Calculated properties

PBE gives ScPb₂SbO₆ (Imm2) a formation energy from the elements of -1.84 eV per atom. revPBE+SOC gives a freestanding sheet of molybdenum diselenide (at the lattice parameters of MoS₂) a computed direct band gap of 1.729 eV.